{"formula": "CuH3K", "sg": "I4/mmm", "xc": "MS1", "ΔHf [eV per atom]": 0.0}